DFT results

* 2H-MoS₂ (P6₃/mmc), interstitial hydrogen atom adjacent to a titanium-for-molybdenum substitution, 2H stacking, cell parameters taken from experiment, defect charge -1: r2SCAN (remark: such values missed their lab check, which had only other elements) initial-state shift in S 2p core-electron binding energy (ΔCEBE) from its perfect-crystal value, for a single atom 0.8 Å from the defect center 0.61 eV, initial-state S 2p core-level binding-energy shift relative to the perfect crystal, averaged over 2 atoms 2.5 Å from the defect center -0.94 eV, initial-state shift in S 2p core-electron binding energy (ΔCEBE) from its perfect-crystal value, for a single atom 3.0 Å from the defect center -0.86 eV, initial-state shift in S 2p core-electron binding energy (ΔCEBE) from its perfect-crystal value, for a single atom 3.4 Å from the defect center -0.10 eV, initial-state Mo 3d core-level binding-energy shift relative to the perfect crystal, averaged over 2 atoms 3.6 Å from the defect center -0.59 eV, initial-state S 2p core-level binding energy shift relative to the pristine crystal, averaged over 2 atoms at 3.9 Å from the defect center (lower value of 2 inequivalent site types at that distance) -0.96 eV